At the GGA-PBEsol level, a single Cu adatom on two layers of pseudomorphic Ag on Pt(111) (remark: the added element's arrangement is assumed) shows a nearest-neighbour distance to Ag at the preferred adsorption site of 2.51 Å, a perpendicular height over the clean surface's highest atom, in the most favorable site of 1.90 Å, a q_Bader at the most stable adsorption site of 0.09 e, an absolute Hirshfeld spin moment of the adatom at its most stable site of 0.00 Bohr magnetons and a hcp versus fcc hollow energy difference, hcp minus fcc of 0.011 eV.